{"formula": "pristine rhodium (111) substrate", "case": "Cl atom (in AlCl2; bonded to Al) of reacted AlCl3 (split into AlCl2 (on Rh) and Cl (on Rh)), coverage 1.01 per nm²", "xc": "r2SCAN+rVV10", "remark": "other products may be lower", "interatomic distance between bonded Cl and Al atoms [Å]": 2.10, "vertical offset Δz from the highest non-H atom of the pre-adsorption surface [Å]": 3.8}
{"formula": "(101) face of alpha-cristobalite SiO2 with 2.4 O-bound trimethylsilyl groups and 2.4 OH groups per square nanometre", "case": "Cl atom (bonded to Al) of intact adsorbed AlMe2Cl, coverage 0.61 per nm²", "xc": "r2SCAN+rVV10", "remark": "one of several forms of this termination", "interatomic distance between bonded Cl and Al atoms [Å]": 2.16, "vertical offset Δz from the highest non-H atom of the pre-adsorption surface [Å]": -2.3}
{"formula": "pristine RuAl (110) facet", "case": "Cl atom (bonded to Al and 2 Ru of the surface) of reacted AlMeCl2 (split into CH3AlCl (on Ru) and Cl (on Al and Ru)), coverage 1.00 per nm²", "xc": "r2SCAN+rVV10", "remark": "other products may be lower", "d(Cl–Al_surf) [Å]": 2.43, "minimum Cl–Ru bond distance to the substrate [Å]": 2.48, "largest Cl(adsorbate)–Ru(surface) bond distance [Å]": 2.50, "vertical offset Δz from the highest non-H atom of the pre-adsorption surface [Å]": 1.9}
{"formula": "AlN(10-10), with one NH2 on each top Al and one H on each top N", "case": "Cl atom (in CH3AlCl; bonded to Al; accepting 3 H bonds from N) of the adsorbed product of the step N-H* + AlMe2Cl → N-AlMeCl* + CH4, coverage 1.08 per nm²", "xc": "r2SCAN+rVV10", "remark": "the product may have lower forms", "interatomic distance between bonded Cl and Al atoms [Å]": 2.20, "shortest accepted hydrogen-bond distance r(H···A) with N as donor [Å]": 2.41, "vertical offset Δz from the highest non-H atom of the pre-adsorption surface [Å]": 1.3}
{"formula": "gaseous chlorodimethylaluminium (AlMe2Cl)", "case": "Cl atom (bonded to Al), isolated molecule", "xc": "r2SCAN+rVV10", "interatomic distance between bonded Cl and Al atoms [Å]": 2.11}
{"formula": "a-Al2O3 (7.2 OH/nm²)", "case": "Cl atom (bonded to Al; accepting 2 H bonds from O) of intact adsorbed AlMe2Cl, coverage 0.90 per nm²", "xc": "r2SCAN+rVV10", "remark": "one small patch, and a learned potential made the glass; the surface is metastable, as it has a lower form; a bond of the surface opens", "interatomic distance between bonded Cl and Al atoms [Å]": 2.24, "shortest accepted hydrogen-bond distance r(H···A) with O as donor [Å]": 2.15, "vertical offset Δz from the highest non-H atom of the pre-adsorption surface [Å]": -0.4}
{"formula": "pristine NiAl (110) facet", "case": "Cl atom (bonded to Al and Ni of the surface) of reacted WCl6 (split into Cl4W (on Al and Ni) and 2 × Cl (on Al and Ni)), coverage 1.08 per nm²", "xc": "r2SCAN+rVV10", "remark": "other products may be lower", "d(Cl–Al_surf) [Å]": 2.28, "d(Cl–Ni_surf) [Å]": 2.35, "vertical offset Δz from the highest non-H atom of the pre-adsorption surface [Å]": 1.8}
{"formula": "CoSi2(111) (bare, Si-Co-Si termination)", "case": "Cl atom (bonded to Al, and to Si of the surface) of intact adsorbed AlMe2Cl, coverage 0.91 per nm²", "xc": "r2SCAN+rVV10", "remark": "at best metastable, as a reacted form is lower", "interatomic distance between bonded Cl and Al atoms [Å]": 2.44, "d(Cl–Si_surf) [Å]": 2.21, "vertical offset Δz from the highest non-H atom of the pre-adsorption surface [Å]": 2.2}
{"formula": "β-Si3N4(0001) with 6.0 NH2 and 6.0 NH per nm²", "case": "Cl atom (in CH3AlCl; bonded to Al; accepting 3 H bonds from N) of the adsorbed product of the step N-H* + AlMe2Cl → N-AlMeCl* + CH4, coverage 0.67 per nm²", "xc": "r2SCAN+rVV10", "remark": "the product may have lower forms", "interatomic distance between bonded Cl and Al atoms [Å]": 2.23, "shortest accepted hydrogen-bond distance r(H···A) with N as donor [Å]": 2.30, "vertical offset Δz from the highest non-H atom of the pre-adsorption surface [Å]": 1.2}
{"formula": "pristine (001) facet of C54-type TiSi2", "case": "Cl atom (bonded to Al, and to Ti of the surface) of intact adsorbed AlMe2Cl, coverage 0.64 per nm²", "xc": "r2SCAN+rVV10", "remark": "the thin slab distorts; the surface is metastable, as it has a lower form; at best metastable, as a reacted form is lower", "interatomic distance between bonded Cl and Al atoms [Å]": 2.34, "d(Cl–Ti_surf) [Å]": 2.53, "vertical offset Δz from the highest non-H atom of the pre-adsorption surface [Å]": 2.5}
{"formula": "pristine aluminum (111) substrate", "case": "Cl atom (bonded to Al, and to Al of the surface) of intact adsorbed AlMe2Cl, coverage 0.91 per nm²", "xc": "r2SCAN+rVV10", "interatomic distance between bonded Cl and Al atoms [Å]": 2.30, "d(Cl–Al_surf) [Å]": 2.43, "vertical offset Δz from the highest non-H atom of the pre-adsorption surface [Å]": 2.7}
{"formula": "TiN(111) slab capped by a complete O plane in place of the next N plane, with one O–H bond per three capping O atoms", "case": "Cl atom (bonded to Al; accepting an H bond from O) of intact adsorbed AlMe2Cl, coverage 1.08 per nm²", "xc": "r2SCAN+rVV10", "remark": "an idealized termination", "interatomic distance between bonded Cl and Al atoms [Å]": 2.22, "d(H···A) of the H-bond accepted from O [Å]": 1.93, "vertical offset Δz from the highest non-H atom of the pre-adsorption surface [Å]": 2.7}
{"formula": "pristine molybdenum (110) substrate", "case": "Cl atom (bonded to Al) of intact adsorbed AlCl3, coverage 0.89 per nm²", "xc": "r2SCAN+rVV10", "remark": "at best metastable, as a reacted form is lower", "interatomic distance between bonded Cl and Al atoms [Å]": 2.11, "vertical offset Δz from the highest non-H atom of the pre-adsorption surface [Å]": 4.2}
{"formula": "Si(100)-(2×1) with the dangling bond of every dimer atom saturated by one Cl", "case": "surface Cl atom (bonded to Al of the adsorbate; 2.8 Å above the adsorbate-free surface's top heavy atom) beside reacted AlEt3 (split into C4H10AlCl (with Cl from the slab, with no bond to the surface) and C2H5 (on Si)), coverage 0.85 per nm²", "xc": "r2SCAN+rVV10", "remark": "other products may be lower", "Cl–Al bond length to the adsorbate [Å]": 2.13}